Calculated properties

- SnSeTe (C2/m), (110) surface, 7.6 Å film: HSE06 hybrid DFT (remark: doubtful: it includes the strain energy of another functional's geometry) surface energy γ 0.2 J/m2
- Au2Ag3Cu2 (No. 65), (100) facet, film 10.2 angstroms in thickness: HSE03 (remark: doubtful: it includes the strain energy of another functional's geometry) surface energy γ 1.0 J/m2
- IrSb2 (P21/c), (001) surface, 6.1 Å film: rMS-RPBEl (remark: doubtful: it includes the strain energy of another functional's geometry) surface energy γ 0.8 J/m2
- Ag2SiAs2 (No. 122), (110) facet, film 14.4 angstroms in thickness: MACE-MPA-0 (machine-learned potential) surface energy γ 0.4 J/m2
- Lu5Ir2 (No. 15), (001) facet, film 10.4 angstroms in thickness: r2SCAN+SOC (remark: doubtful: it includes the strain energy of another functional's geometry) surface energy γ 1.4 J/m2
- ScPtSn (No. 186), (11-20) facet, film 9.0 angstroms in thickness: r2SCAN+SOC surface energy γ 1.4 J/m2
- SnTiO3 (No. 11), (010) facet, film 7.5 angstroms in thickness: r2SCAN meta-GGA surface energy γ 0.5 J/m2
- Ti3In (Fm-3m), (110) surface, 6.9 Å film: DFT (PBEsol) (remark: doubtful: the cell's symmetry or starting geometry may have kept it from a lower structure) surface energy γ 1.8 J/m2
- SrHSBr (No. 186), (11-20) facet, film 11.7 angstroms in thickness: rev-vdW-DF2 (remark: doubtful: it includes the strain energy of another functional's geometry) surface energy γ 0.4 J/m2
- Mg4PtPdGe2 (No. 187), (11-20) facet, film 8.8 angstroms in thickness: PET-MAD-S 1.6 (machine-learned potential) surface energy γ 1.0 J/m2
- PtNiO2 (No. 166), (11-20) facet, film 8.5 angstroms in thickness: r2SCAN meta-GGA (remark: not the ground state) surface energy γ 1.4 J/m2
- Ca3Au9Sn2 (No. 12), (010) facet, film 10.4 angstroms in thickness: HSE06 hybrid DFT (remark: doubtful: it includes the strain energy of another functional's geometry) surface energy γ 0.8 J/m2
- NaLaSe2 (No. 166), (10-10) facet, film 12.5 angstroms in thickness: DFT (PBEsol) surface energy γ 0.8 J/m2
- YIrGa (Pnma), (001) surface, 11.5 Å film: PET-OMat-S (machine-learned potential) surface energy γ 1.3 J/m2
- Ti2Ta2Ru3Cu (No. 160), (11-20) facet, film 6.6 angstroms in thickness: HSE06 hybrid DFT (remark: doubtful: it includes the strain energy of another functional's geometry) surface energy γ 2.4 J/m2
- SnZrBr6 (No. 148), (11-20) facet, film 6.8 angstroms in thickness: rMS-RPBEl (remark: doubtful: it includes the strain energy of another functional's geometry) surface energy γ 0.0 J/m2